Q: What does HSE give for CuRhSnS4 in Imma?
A: The computed minimum direct band gap is 1.60 eV.

Q: What does HSE give for Ca2BiI in R-3m?
A: The computed minimum direct band gap is 1.69 eV.